Simulation summary

1. the first transition state in the aqueous cleavage of the Ga-P bond of Ga(OH)2(H2O)-PH2 (a cluster model of GaP) by H3PO4, 4 further explicit waters, etchant at 1 mol/L, a path on which the metal first binds the new group; at this point: Ga-O forms: ωB97M-V/SMD//B3LYP-D4 Wiberg bond order (WBO) of the gallium–phosphorus bond to the leaving group 0.98, net atomic charge of the gallium centre from intrinsic atomic orbitals 1.08 e, partial charge on the leaving phosphorus from intrinsic atomic orbital analysis -0.18 e, WBI of the forming Ga–O bond 0.16